According to r2SCAN-L, the titanium hafnium platinum selenide TiHfPt2Se8 in P2/m, No. 10 (remark: doubtful: it includes the strain energy of another functional's geometry) has an energy of mixing ΔE_mix (reference states: TiPt3Se8 and TiHf3Se8, both in space group P2/m) of 44.72 meV per atom.